Calculated properties

## ScPt<sub>5</sub>Ga<sub>2</sub> (I4/mmm, #139)
DFT-r2SCAN results
density: 15.76 g/cm³
mean distance to the nearest neighbour: 2.667 Å
lattice constant a: 4.035 Å
lattice constant c: 15.01 Å
mean distance from the Ga site to its 12 nearest neighbours: 2.712 Å